At the r2SCAN level, Br on O's site in monoclinic HfO2 in P21/c (charge -1, on the O site with 3 Hf at 2.04 to 2.14 Å) shows a Bader charge on a single Hf atom at 2.5 Å from the defect centre, the lower of 2 distinct values there of 2.15 e, a Bader charge of one Hf atom 2.5 Å from the defect center (higher value of the 2 types at that distance) of 2.55 e, a net atomic charge from Bader analysis for one O atom 2.6 Å from the center of the defect of -1.29 e, a net atomic charge from Bader analysis for one Hf atom 2.7 Å from the center of the defect of 2.58 e, a Bader charge on a single O atom at 2.7 Å from the defect centre, the lower of 2 distinct values there of -1.37 e and a Bader charge of one O atom 2.7 Å from the defect center (higher value of the 2 types at that distance) of -1.30 e.